BaHg₂P₂ (space group P3̄m1); PET-OMat-S (machine-learned potential); V/N 26.5 A^3/atom
La₂Cl₃I₃ (space group Amm2), uniaxially strained by +0.75% along [100]; HSEsol; calculated Eg 2.73 eV
MgZn₅Se₃Te₃ (space group P3m1); PBEsol (remark: without LO-TO splitting); highest-frequency Γ mode without LO–TO splitting 308 cm-1
Zn4S3Se (space group P3m1), +0.5% biaxial strain in the (0001) plane; PBEsol; out-of-plane strain ε⊥ for the (0001) orientation -0.312 %
Ti2PdZn (space group P4/mmm), +2% biaxial strain in the (001) plane; PBE; V/N 15.9 A^3/atom
TaTiW₂ (space group F4̄3m); SevenNet-0 (machine-learned potential); polycrystalline shear modulus in the Voigt-Reuss-Hill approximation 30.64 GPa; Young's modulus (Voigt–Reuss–Hill average) 88.09 GPa; C11 275.7 GPa; C12 213.5 GPa; C44 30.32 GPa; Poisson's ratio νH in the Hill approximation 0.437
CeRhHg₂In₃ (space group P4̄m2); MACE-MPA-0 (machine-learned potential); C44 39.33 GPa
HfZrV₂S₈ (space group P2/m), AFM stacking of FM (001) layers; PBE+D3(BJ); lattice parameter a 5.926 angstrom; unit-cell parameter b 3.412 angstrom; unit-cell parameter c 11.18 angstrom; density 4.614 g cm⁻³; average nearest-neighbor distance ⟨dNN⟩ 2.412 angstrom
LaSbO3 (space group P21/m), on the lattice of LaAsO3; r²SCAN+rVV10; calculated minimum direct band gap 1.496 eV
Si₃CGe₂ (space group P3m1), +3% isotropic strain within the (0001) plane; GFN1-xTB (tight binding); V/N 19.7 A^3/atom
Bi₄Ti₃O₁₂ (space group C2/m), +1.6% isotropic strain within the (001) plane; PBE0; calculated Eg 3.90 eV [measured: unstrained Bi4Ti3O12 (phase not stated): band gap 2.9 eV (photocatalyst sample)]
SnSiC₂ (space group R3m); PBE; E_f 0.40 eV/atom